DFT results

Calculations on P21/c ZrO2 with 18.8% of the cations replaced by Tb, charge-balanced by O vacancies at 4.69% site concentration (zero stress, one Zr26Tb6O61 special quasirandom structure (SQS)) with DFT (r2SCAN) (remark: not checked against measurements) yield a mean high-frequency relative permittivity of 4.63.

With hybrid DFT (HSE06), we obtain for monoclinic (P21/c) Hf0.5Zr0.5O2 with Y on 6.25% of the cation sites and P on 6.25% of the cation sites (stress-free, one quasi-random Hf14Zr14Y2P2O64 cell) (remark: not checked against measurements) a mean high-frequency relative permittivity of 4.20.

Calculations on tetragonal (P42/nmc) HfO2 with La on 6.25% of the cation sites and W on 3.12% of the cation sites (stress-free, one quasi-random Hf29La2WO64 cell) with r²SCAN+rVV10 (remark: not checked against measurements; the tetragonal cell is distorted, and is tetragonal only on average) yield a mean high-frequency relative permittivity of 4.78.

Calculations on monoclinic (P21/c) Hf0.75Zr0.25O2 with Si on 3.12% of the cation sites (stress-free, one quasi-random Hf23Zr8SiO64 cell) with DFT (LDA) (remark: not checked against measurements) yield a mean high-frequency relative permittivity of 5.03.